{"formula": "aqueous cleavage of the Si-O bond of Si(CH₂CH₂CF₃)(OH)₂-OSiH₃ (a cluster model of a low-k film or a silane's monolayer) by HF", "case": "explicit solvation by 3 further H2O, 1 mol dm⁻³ etchant, by an associative mechanism", "xc": "ωB97M-V/SMD//B3LYP-D4", "remark": "this method missed its lab check; in ωB97M-V/SMD it lies below a neighboring minimum, so is no barrier from that side", "relative Gibbs energy of TS2 (hydrogen transfer, 25 °C, separated reactants as zero) [kJ mol⁻¹]": 50.7, "G_rel of the 3rd TS (Si-O bond-breaking step, T = 25 °C, zero at isolated reactants) [kJ mol⁻¹]": 47.7}
{"formula": "HF-mediated aqueous cleavage, with H₃O⁺, of the Si-Si bond of SiF₂-Si on a cage edge, in a ten-atom silicon cluster model capped with H mimicking a (100) face", "case": "associative route in 1 M pre-associated etchant with 3 extra explicit solvent waters", "xc": "PBE0-D3(BJ)/SMD//B3LYP-D4", "remark": "this method missed its lab check; no saddle was found, so a constrained structure stands in for it", "free energy of the second transition state (Si–Si bond breaking) with respect to the isolated reactants at 25 °C [kJ mol⁻¹]": 105.2}
{"formula": "aqueous-phase reaction of H2O with Si(SiH₃)(OH)₂-SiH₃ (Si cluster model) that breaks the Si-Si bond", "case": "in neat water with 4 additional explicit waters, direct route without adduct formation", "xc": "ωB97M-V/SMD//B3LYP-D4", "remark": "this method missed its lab check; in ωB97M-V/SMD it lies below a neighboring minimum, so is no barrier from that side", "relative Gibbs energy of TS2 (hydrogen transfer, 25 °C, separated reactants as zero) [kJ mol⁻¹]": 69.8}
{"formula": "H₃PO₄ attack on a ScF₂(H₂O)-OSc(OH)₂(H₂O) cluster representing Sc₂O₃ with Sc–O bond rupture in aqueous medium", "case": "microsolvated by 3 extra waters, 1 mol/L etchant, metal binds the entering ligand first", "xc": "PBE0-D3(BJ)/SMD//B3LYP-D4", "remark": "this method missed its lab check; in ωB97M-V/SMD it lies below a neighboring minimum, so is no barrier from that side; includes the metal's uptake of water; the metal may hold too few waters; forms with a further bridge, which can be much lower, were left out", "relative Gibbs energy of TS2 (hydrogen transfer, 25 °C, separated reactants as zero) [kJ mol⁻¹]": -108.5}
{"formula": "HF-induced B–O bond rupture in aqueous solution for the borosilicate glass model B(OH)₂-OSi(OH)₃", "case": "explicit solvation by 2 further H2O, 1 mol dm⁻³ etchant, by an associative mechanism", "xc": "ωB97M-V/SMD//B3LYP-D4", "remark": "this method missed its lab check; in ωB97M-V/SMD it lies below a neighboring minimum, so is no barrier from that side", "relative Gibbs energy of TS2 (hydrogen transfer, 25 °C, separated reactants as zero) [kJ mol⁻¹]": 33.4}
{"formula": "the aqueous oxidation of the Si-Si bond of Si(OH)3-Si(SiH3)2GeH3 (a cluster model of SiGe) by peracetic acid", "case": "3 further explicit waters, etchant at 1 mol/L, multistep oxidation", "xc": "ωB97M-V/SMD//B3LYP-D4", "remark": "this method missed its lab check; in ωB97M-V/SMD it lies below a neighboring minimum, so is no barrier from that side", "relative Gibbs energy of TS2 (hydrogen transfer, 25 °C, separated reactants as zero) [kJ mol⁻¹]": 48.5}
{"formula": "the aqueous cleavage of the Ge-Si bond of Ge(SiH3)2(OH)-SiH3 (a cluster model of SiGe) by water (helped by NH3)", "case": "3 further explicit waters, etchant at 1 mol/L, associative path", "xc": "LC-ωPBE-D3(BJ)/SMD//B3LYP-D4", "remark": "this method missed its lab check; no saddle was found, so a constrained structure stands in for it", "relative free energy of TS2 at 25 °C (Ge-Si cleavage, separated reactants taken as zero) [kJ mol⁻¹]": 129.4}
{"formula": "breaking of the Si–Ge bond in the SiGe model compound Si(GeH₃)(OH)₂-GeH₃ by HF combined with HCl under aqueous conditions", "case": "associative route in 1 M pre-associated etchant with 3 extra explicit solvent waters", "xc": "PBE0-D3(BJ)/SMD//B3LYP-D4", "remark": "this method missed its lab check; in ωB97M-V/SMD it lies below a neighboring minimum, so is no barrier from that side", "Gibbs energy ΔG at 25 °C of transition state 2 (2 hydrogen transfers) referenced to infinitely separated reactants [kJ mol⁻¹]": 58.1, "free energy of TS4 (2 hydrogen transfers) relative to the isolated reactants at 25 °C [kJ mol⁻¹]": 54.8}